DFT results

[r2SCAN+U] SrNi2Ti2O7 (No. 42): calculated direct band gap = 3.05 eV
[r2SCAN shifted to the HSE06 gap] CsMoO3(IO3) (No. 33): long-wavelength refractive index = 2.02, high-frequency dielectric constant = 4.06, refractive index at 589 nm = 2.08, zero-frequency electronic birefringence Δn(0) = 0.078, refractive-index anisotropy at 589 nm = 0.087, Abbe number = 21
[r2SCAN shifted to the HSE06 gap] Sr2GaGeN (No. 11): calculated E_onset − E_g = 0.87 eV, direct absorption edge (α = 10 μm⁻¹) = 1.46 eV, α_dir(589 nm) = 30 per μm, η_max of an ideal 0.5 μm thick solar cell (direct transitions only) = 7.1 %
[r2SCAN+U] Sr3Co2CmO8 (No. 8): net magnetic moment = 10 μB per formula unit, J_s = 0.65 T, spin polarization P at the Fermi energy = 100 %
[r2SCAN meta-GGA] CoNi2Sb6 (No. 162): bare intraband plasma frequency ħω_p = 3.28 eV, minimum unscreened plasma energy over polarizations = 2.54 eV, lowest volume plasmon energy E_p = 16.78 eV, solar absorptance at zero transmittance = 37 %, T_lum (film thickness 10 nm) = 9 %, hyperbolic bandwidth = 0.10 eV
[r2SCAN+rVV10] K2Mg3Br8 (No. 12): hole effective mass along the b axis = 2.5 m_0, hole effective mass along [001] = 4.8 m_0, m_h* (⊥ bc plane) = 43 m_0
[r2SCAN+rVV10] Ti3TeS8 (No. 166): average Bader volume per Ti atom = 8.9 Å³, average Bader volume per Te atom = 17.1 Å³, average Bader volume per S atom = 26.4 Å³
[r2SCAN+rVV10] Rb5AuO2Se (No. 123): V_zz at the O nucleus = 10.9 ×10²¹ V/m², quadrupole asymmetry parameter for oxygen = 0.00, absolute value of the nuclear quadrupole coupling constant of oxygen = 6.77 MHz, highest ν_NQR(O) = 2.03 MHz, V_zz at the Se nucleus = 0.00 ×10²¹ V/m²